WRhPtNi (space group I$\bar{4}$m2), copper-for-platinum substitution, 1 of 8 replaced / AM05 / density of states within about 0.4 eV of the Fermi level 0.726 states/eV per atom
Ti$_{2}$V$_{3}$C$_{4}$ (001) surface (space group C2/m), film thickness 6.3 Å / HISS / work function 3.04 eV
ordered Hf$_{0.5}$Ti$_{1.5}$Mn (101) surface (space group P4/mmm), film thickness 8.6 Å / DFT-PBEsol / work function 3.88 eV
TiPt$_{5}$ (100) surface (space group Cmmm), film thickness 7.7 Å / DFT-HSE06 / work function 5.11 eV